DFT results

When Ca₆SO₂Br₆ in P3̄1m is calculated with r2SCAN+D3(BJ)-ATM, the formation energy from the elements is -2.56 eV per atom.
When half-Heusler TiNiPb in F-43m is calculated with DFT-r2SCAN, the mean atomic volume is 18.0 Å^3/atom.
We ran PBEsol+D3(BJ) on Cu₇Ag intermetallic in P6̄m2 and found that its calculated electronic band gap is 0.00 eV.
We ran DFT-PBEsol on KBaSrO₆At in F4̄3m and found that its mean atomic volume is 16.5 Å^3/atom.
We ran rev-vdW-DF2 on AgSeO₃ in C2/m and found that its mean atomic volume is 16.0 Å^3/atom.
When the rubidium magnesium silver telluride RbMgAgTe₂ in I4̄m2 is calculated with DFT-r2SCAN, the Hill shear modulus is 10.61 GPa, the VRH-averaged elastic modulus E is 27.56 GPa, the elastic constant C11 is 52.68 GPa, the elastic constant C12 is 8.08 GPa and the elastic constant C13 is 12.45 GPa.
We ran LAK on orthorhombic perovskite YScO₃ and found that its median of the optical transition energies is 9.075 eV.
We ran Hartree-Fock on Sc3FeO6 in Cmc21 (spins ferromagnetic) and found that its largest single-site spin moment (m_max) is 4.553 Bohr magnetons.